| formula | case | method | remark | result |
|---|---|---|---|---|
| an O vacancy with added 2 F near the interface of amorphous La2O3 on amorphous HfO2 | 0.5 Å into the amorphous HfO2 from interface 1 | hybrid DFT (HSE06) | one site in one model; the glass itself may hold the carrier; includes a wider rearrangement of the stack; involves a charge at which the stack's own anions bond to each other; its depth differs with its charge; this method missed its lab check | ε(+4/+3) − E_VBM, a-La₂O₃ 0.14 eV |
| V_O with added H near the a-La₂O₃/a-SiO₂ interface | 3.1 angstroms inside the La₂O₃ (amorphous) from interface 1 | DFT (r2SCAN) | one site in one model; the glass itself may hold the carrier; a lower electronic state wasn't relaxed; the same calculation in HSE06 missed its lab check | ε(0/-1) − E_VBM, a-La₂O₃ 3.61 eV |